[PBEsol+U, on the structure from r2SCAN] Tl2MnSnTe4 in I-42m: electronic part of the relative permittivity (εel) = 12.96
[r2SCAN0] Zn(IO3)2·H2O in P21/c: electronic part of the relative permittivity (εel) = 2.96, lowest optical phonon frequency ω_opt(Γ) = -8 cm^-1, maximum zone-center phonon frequency with LO-TO splitting = 3762 cm^-1